DFT results

monoclinic hafnium(IV) oxide (P2_1/c), nearest-neighbor C_O–Ta_Hf pair, charge -2, spin 1/2, on the O site with 4 Hf at a mean 2.20 Å, about C1 symmetry, nucleus: Hf with 7 O at 2.05 to 2.26 Å, 3.43 Å from the atom with the most spin / DD-PBE0 on HSE06 geometries (remark: hardly checked against measurements for such a metal; the isotropic part lacks core polarization) / isotropic hyperfine coupling constant of ¹⁷⁷Hf: 14.3 MHz / ¹⁷⁷Hf anisotropic hyperfine parameter b (A∥ = a + 2b): 0.27 MHz
hafnium(IV) silicate (I4_1/amd), nearest-neighbor Si_Hf–Si_Hf pair, charge +2, spin 1, about C1 symmetry, nucleus: Hf with 8 O at 2.08 to 2.33 Å, 4.01 Å from the atom with the most spin / r²SCAN on HSE06 geometries (remark: the isotropic part lacks core polarization) / isotropic hyperfine coupling constant of ¹⁷⁷Hf: -8.50 MHz / ¹⁷⁷Hf anisotropic hyperfine parameter b (A∥ = a + 2b): -0.26 MHz
ordered Hf0.5Zr0.5O2 (Pc), nearest-neighbor Y_Hf–H_i pair, polar orthorhombic phase, Hf and Zr in alternate (001) planes, charge +1, spin 1/2, about C1 symmetry, nucleus: Hf with 7 O at 2.07 to 2.16 Å and 1 H at 2.42 Å, 3.22 Å from the atom with the most spin / r²SCAN on HSE06 geometries (remark: the isotropic part lacks core polarization) / isotropic hyperfine coupling constant of ¹⁷⁷Hf: -5.58 MHz / ¹⁷⁷Hf anisotropic hyperfine parameter b (A∥ = a + 2b): -0.15 MHz